Q: What does HSE06 give for orthorhombic B5P2AsSb2 (Imm2, orthorhombic)?
A: The calculated band-gap energy is 1.17 eV.

Q: What does TASK give for tetragonal VNO5 (P4/nmm, tetragonal)?
A: The calculated band-gap energy is 1.81 eV.